Calculated properties

lone nickel adatom on otherwise adsorbate-free β-Mo2N(001) by rev-vdW-DF2 → d(ad–Mo), shortest, most stable site 2.51 Å, had at the global-minimum site (zero at the clean surface's outermost atom) 1.05 Å, Bader charge at the most stable site -0.40 e, abs(μ_spin) on the adatom (Hirshfeld, lowest site) 0.00 μ_B
a single Ti adatom on Mo(211) by r2SCAN+rVV10 (remark: the slab's magnetism may be an artefact) → d_min(adatom–Mo) at the saddle point of the lowest-energy hopping path 2.42 Å, adatom height at the transition state of the easiest hop, relative to the clean surface's outermost atom 1.16 Å, Bader charge at the saddle point for the most favorable hop 0.83 e, abs(ms) of the adatom from Hirshfeld partitioning, saddle point of the lowest-barrier hop 0.67 μ_B